## CuIn2GeO6 (No. 187), +1.2% equibiaxial strain in (0001)
CHGNet 0.3.0 (machine-learned potential) results
cell volume per atom: 12.2 Å³/atom

## RuCo2NiSi8 (No. 47), +0.75% equibiaxial strain in (001)
PBEsol results
remark: doubtful
E_strain: 1.114 meV atom⁻¹

## In3Ga2AlSb6 (No. 5)
r²SCAN+D3(BJ) results
directional harmonic mean hole mass ⟨1/mh*⟩⁻¹: 0.070 m_0

## Na3AgO (Pm-3m), -2.4% biaxial strain in the (001) plane
PBEsol results
E_strain: 5.480 meV atom⁻¹
average in-plane stress (tensile positive): -1.822 GPa

## MgSnN2 (No. 156)
PBE results
lowest zone-centre optic mode frequency (negative when imaginary): 128.5 cm⁻¹

## VW2MoSe8 (No. 187)
PBE+D3(BJ) results
total magnetic moment per atom: 0.07 μB per atom

## MnFeAuAl (No. 216)
revPBE results
total magnetic moment per atom: 1.23 μB per atom

## MnNbGa2 (Pmn21)
PBEsol results
remark: not the ground state
formation energy per atom: -0.17 eV atom⁻¹